DFT results

| Compound | System | Theory | Remark | Log10 of the net rate per site in s⁻¹, ignoring competing reactions (150 °C) | Log10 of the net rate per site in s⁻¹, ignoring competing reactions (250 °C) | Log10 of the net rate per site in s⁻¹, ignoring competing reactions (350 °C) |
|---|---|---|---|---|---|---|
| bare ruthenium(0001) | reaction Ru(EtCp)2 → C14H17Ru* + H* (by C-H scission; Ru(EtCp)2 = bis(ethylcyclopentadienyl)ruthenium) at a full inhibitor layer of diethyl sulfide (bound by Et2S → C2H5S* + C2H5*; 2.5 per nm²), less one molecule per cell,, 1.57 nm² surface unit cell, gas-phase pressure of 10 Pa | transition-state theory on optB88-vdW//r2SCAN+rVV10 | not checked against measurements; an unconfirmed saddle; assumes that the H is carried off; the inhibitors move aside, over an unknown barrier; with estimated vibrations | 3.7 | 2.8 | 2.2 |